First-principles data

Within HSE06 hybrid DFT, the F-W pair (FO–WHf) in HfZrO$_4$ (Pc, no. 7) (alloy with ordered site occupancies, energetically preferred defect structure taken separately for each charge) (remark: the supercell may bias an open shell's anisotropy; not checked against measurements) is found to have a min eig(P$_{ij}$), elastic dipole tensor, q = +1, E$_F$ − E$_{VBM}$ = 0 (positive for expansion) of -6.7 eV, an intermediate principal double-force moment of the defect (elastic dipole, positive = expansive), charge +1, Fermi level at the top of the valence band of -1.8 eV and a largest principal value of the elastic dipole tensor in charge state +1 with the Fermi level at the VBM (positive for lattice expansion) of 0.3 eV.
Within r²SCAN+rVV10, a top Ni atom (originally bonded to 5 Cl) carrying 1 SMe2 on NiCl2(10-14) (1.44 nm² cell) is found to have an atomic charge of Ni from Bader analysis of 1.07 e, a total ligand charge from Bader analysis of 0.18 e, a Δz(Ni), outward positive of 0.25 Å, a length of the shortest bond between Ni and a surface atom of 2.36 Å and a number of bonds still linking the Ni atom to the surface of 5.